DFT results

crystal & symmetry & system & functional & remark & result \\
\hline
WOBr2I2 & C2/m & S replacing Br (SBr), 10% S & optB86b-vdW & - & DOS near EF (about ±0.4 eV) 0.329 states/eV per atom \\
Ba3Sc4O9 & R-3m & - & DFT-r2SCAN & - & heat of formation -3.6 eV per atom \\
(110) Ca2Mg3Y surface & P4/mmm & 5.4 Å film & HISS & - & computed band gap 0.0 eV \\
(100) LaNiCuAl2 surface & P4/nmm & 10.6 Å film & rMS-RPBEl & - & DOS near EF (about ±0.2 eV) 0.792 states/eV per atom \\
(10-10) Y2Zn6Ge3 surface & P-62m & 6.5 Å film & DFT-HSE06 & - & WF 3.7 eV \\
Pd7In & I4/mmm & - & MACE-MPA-0 (machine-learned potential) & without LO-TO splitting & top zone-centre optical mode 192 cm⁻¹ \\
Cs2Bi2O5 & P1 & - & PBEsol+D3(BJ) & doubtful: it includes the strain energy of another functional's geometry & heat of formation -1.3 eV per atom \\
Pb5SSe4 & Immm & - & DFT-HSE06 & - & lattice constant a 4.331 Å; b-axis lattice constant 6.132 Å; length of lattice vector c 21.67 Å; mass per unit volume 7.986 g/cm³; average nearest-neighbor distance 3.046 Å; mean Se–neighbor distance (6 nearest neighbors) 3.075 Å \\
Y2Pt2Sn & P4/mbm & Ag replacing Pt (AgPt), 1 in 12 & BEEF-vdW & - & DOS near EF (about ±0.4 eV) 0.511 states/eV per atom \\
(001) VP4 surface & C2/c & 5.4 Å film & PBEsol+DMFT & - & computed band gap 0.0 eV \\
VPt3S4Se4 & - & Fe replacing Pt (Fe_Pt) (next to 3 S and 3 Se) in a sheet, 1 in 9 & DFT-r2SCAN & doubtful & WF 5.5 eV \\
Bi5SbSe2Te7 & P1 & P replacing Se (PSe) (next to 6 Bi), 1 in 4 & PET-MAD-S 1.6+D3(BJ) (machine-learned potential) & - & substitutional energy 1.5 eV \\